Computed values

H|Si1Ge1|H at −1.5% strain with 24.5×10¹² holes per cm² was studied in DFT (r2SCAN), where its Stark shift of the band gap equals -66 meV.
CH3|Si4|CH3 with 6.18×10¹² electrons per cm² was studied in LDA (charged gate), where its Stark shift of the band gap equals -33 meV, its gate voltage equals 1.81 V and its capacitive effective thickness equals 1.75 nm.